Simulation summary

With r2SCAN, we obtain for the (100) Ca₂AgIn surface in Pmma, #51 (10.5 Å film) (remark: doubtful: it includes the strain energy of another functional's geometry) a surface energy of 0.64 J m⁻².
Calculations on CuGa₂AsSe₂ in Cmc2₁, #36 with SG4 (remark: doubtful: it includes the strain energy of another functional's geometry) yield an enthalpy of formation of -0.29 eV/atom.
Calculations on the (001) surface of Nb6Mo5Co in Immm (20.2 Å film) with PBEsol yield a surface energy of 2.96 J m⁻².
With optB86b-vdW, we obtain for the (100) Mg₅STe₄ surface in I-4m2, #119 (9.0 Å film) (remark: doubtful: the cells may differ in a second way, such as a distortion that only some of them made, so their differences needn't come from the stated change) an EA of 3.46 eV.